DFT results

Within r2SCAN, a Zn atom (neighbours O at 1.93, 2.02, 2.02 and 2.27 Å; H at 1.88 Å; nearest metal Zn at 2.96 Å; 1.88 Å from the defect) at an O vacancy with one H 2.3 Å away (charge 0; as H on metal; the missing O was bonded to 1 Ga and 2 Zn; the metals nearest to the vacant site are Ga at 1.6 Å, Zn at 2.0 Å, Zn at 2.7 Å, Ga at 3.0 Å and Ga at 3.7 Å) in amorphous InGaZnO4 of low density (5.53 g/cm³) (remark: a learned potential made the glass; the structure isn't a minimum in HSE06; it may ionize in a larger cell; this form is never the stable one in HSE06) is found to have an integrated s spin density within the atom's PAW sphere of 0.004 electrons, a p-electron spin moment of the atom within its PAW sphere of 0.009 electrons and a n_d↑ − n_d↓ in the atom's PAW sphere of 0.013 electrons.